r2SCAN with HSE06 band edges run on SrV2O6 (strontium metavanadate) [C2/m], Mo_V defect (remark: The perfect crystal gains by a distortion that a defect or a carrier set off in another calculation, so it is probably unstable at 0 K, and these numbers are for the undistorted form) finished: number of unpaired electrons in the +1 charge state = 0.00, number of unpaired electrons in the 0 charge state = 1
r2SCAN+rVV10 with HSE06 band edges run on CaZn2Sb2 [P-3m1], Co_Zn defect (remark: further charges may be stable) finished: number of unpaired electrons in the 0 charge state = 3, number of unpaired electrons in the -1 charge state = 2
r2SCAN with HSE06 band edges run on In3GaO6 [R-3], Mg on In's site (remark: further charges may be stable) finished: number of unpaired electrons in the +2 charge state = 1, number of unpaired electrons in the 0 charge state = 1, number of unpaired electrons in the -1 charge state = 0.00
r2SCAN with HSE06 band edges run on 3C-carborundum, Mg_Si defect (remark: further charges may be stable) finished: number of unpaired electrons in the -1 charge state = 1, number of unpaired electrons in the -2 charge state = 0.00
r2SCAN with HSE06 band edges run on Bi3In5S12 [C2/m], N_S defect, site 4i at 0.19 0 0.35 (remark: further charges may be stable) finished: number of unpaired electrons in the +3 charge state = 0.00, number of unpaired electrons in the +2 charge state = 1, number of unpaired electrons in the -1 charge state = 0.00
r2SCAN with HSE06 band edges run on Ta9VO25 [I-4], interstitial V (remark: further charges may be stable) finished: number of unpaired electrons in the +5 charge state = 0.00, number of unpaired electrons in the +4 charge state = 1, number of unpaired electrons in the +3 charge state = 2, number of unpaired electrons in the +2 charge state = 3, number of unpaired electrons in the +1 charge state = 2
r2SCAN with HSE06 band edges run on ZrO2 [Pca21], Co on Zr's site finished: number of unpaired electrons in the -3 charge state = 2
r2SCAN with HSE06 band edges run on Ag2B2SeS3 [C2], Se_S defect, site 2b at 0 0.3 0.5 finished: number of unpaired electrons in the 0 charge state = 0.00, number of unpaired electrons in the -1 charge state = 1
r2SCAN with HSE06 band edges run on Cu2CdGeSeS3 [Cm], V_Ge defect finished: number of unpaired electrons in the +2 charge state = 0.00, number of unpaired electrons in the +1 charge state = 1, number of unpaired electrons in the 0 charge state = 0.00, number of unpaired electrons in the -1 charge state = 3, number of unpaired electrons in the -2 charge state = 2
r2SCAN with HSE06 band edges run on defect chalcopyrite HgAl2Se4 [I-4], V_Al defect, site 2b at 0 0 0.5 (remark: further charges may be stable) finished: number of unpaired electrons in the +3 charge state = 0.00, number of unpaired electrons in the +2 charge state = 1, number of unpaired electrons in the +1 charge state = 0.00, number of unpaired electrons in the -1 charge state = 2, number of unpaired electrons in the -2 charge state = 1, number of unpaired electrons in the -3 charge state = 0.00
r2SCAN+rVV10 with HSE06 band edges run on ZB indium monophosphide, Ba_In defect finished: number of unpaired electrons in the +1 charge state = 0.00, number of unpaired electrons in the 0 charge state = 1, number of unpaired electrons in the -1 charge state = 0.00
r2SCAN with HSE06 band edges run on argutite (germanium(IV) oxide), As_Ge defect (remark: further charges may be stable) finished: number of unpaired electrons in the +1 charge state = 0.00, number of unpaired electrons in the 0 charge state = 1
r2SCAN with HSE06 band edges run on Na2Te2O5 (sodium ditellurite) [C2/c], Co_Te defect, site 8f at 0.06 0.5 0.18 finished: number of unpaired electrons in the 0 charge state = 3, number of unpaired electrons in the -1 charge state = 4, number of unpaired electrons in the -2 charge state = 3, number of unpaired electrons in the -3 charge state = 2
r2SCAN+rVV10 with HSE06 band edges run on AlPS4 [P-42c], Cl on S's site finished: number of unpaired electrons in the +1 charge state = 0.00, number of unpaired electrons in the 0 charge state = 1, number of unpaired electrons in the -1 charge state = 0.00
r2SCAN with HSE06 band edges run on Sr5Ti2N6 [C2/c], Ti on Sr's site, site 8f at 0.16 0.38 0.72 finished: number of unpaired electrons in the +2 charge state = 0.00, number of unpaired electrons in the +1 charge state = 1, number of unpaired electrons in the 0 charge state = 2
r2SCAN+rVV10 with HSE06 band edges run on 2H-stannic sulfide, Fe_Sn defect (remark: further charges may be stable) finished: number of unpaired electrons in the +4 charge state = 2, number of unpaired electrons in the +1 charge state = 3, number of unpaired electrons in the 0 charge state = 2, number of unpaired electrons in the -1 charge state = 1, number of unpaired electrons in the -2 charge state = 0.00
r2SCAN+rVV10 with HSE06 band edges run on CsAgO [I4/mmm], C on O's site finished: number of unpaired electrons in the +2 charge state = 0.00, number of unpaired electrons in the +1 charge state = 1, number of unpaired electrons in the 0 charge state = 2, number of unpaired electrons in the -1 charge state = 1
r2SCAN with HSE06 band edges run on V2WO8 [Cm], interstitial V (remark: further charges may be stable) finished: number of unpaired electrons in the +5 charge state = 0.00, number of unpaired electrons in the +4 charge state = 1
r2SCAN with HSE06 band edges run on Ca3Al3NbSi2O14 [P321], Nb vacancy finished: number of unpaired electrons in the +3 charge state = 0.00, number of unpaired electrons in the +2 charge state = 1, number of unpaired electrons in the 0 charge state = 1, number of unpaired electrons in the -1 charge state = 0.00, number of unpaired electrons in the -4 charge state = 1, number of unpaired electrons in the -5 charge state = 0.00
r2SCAN+rVV10 with HSE06 band edges run on AgCuZnSiTe4 [I-4], V_Si defect (remark: further charges may be stable) finished: number of unpaired electrons in the -1 charge state = 1
r2SCAN with HSE06 band edges run on KMgP3O9 [P-6c2], K_i defect (remark: further charges may be stable) finished: number of unpaired electrons in the +1 charge state = 0.00, number of unpaired electrons in the 0 charge state = 1
r2SCAN with HSE06 band edges run on TlCd(NO2)3 [R3], F_O defect, site 9b at 0.0 0.77 0.29 (remark: further charges may be stable) finished: number of unpaired electrons in the +1 charge state = 0.00, number of unpaired electrons in the 0 charge state = 1
r2SCAN with HSE06 band edges run on Mg2B2O5 (dimagnesium diborate) [P-1], V_Mg defect, site 2i at 0.27 0.63 0.9 (remark: further charges may be stable) finished: number of unpaired electrons in the -1 charge state = 1, number of unpaired electrons in the -2 charge state = 0.00
r2SCAN with HSE06 band edges run on Ba3CaSi2 [Ibam], V_Si defect (remark: further charges may be stable) finished: number of unpaired electrons in the +2 charge state = 0.00, number of unpaired electrons in the +1 charge state = 1